DFT results

surface reaction HCN_ads → CH_ads + N_ads on single-crystal Ru(10-15) by optB88-vdW//rev-vdW-DF2 (remark: the same calculation in rev-vdW-DF2 missed its lab check) -> activation barrier from the adsorbed reactant 0.86 eV, energy of the transition state relative to the gas-phase reactant -1.64 eV
surface reaction CH3CHC(O)CHCHCCH_ads → CH2CHC(O)CHCHCCH_ads + H_ads on single-crystal Mo(110) by optB88-vdW//rev-vdW-DF2 (remark: the same calculation in rev-vdW-DF2 missed its lab check) -> activation barrier from the adsorbed reactant 0.41 eV